Formula, Symmetry, Method, Mean distance between the potassium site and the 10 closest atoms [Å]
ordered Cs0.5K0.5GeBr3, No. 6, r²SCAN, 3.676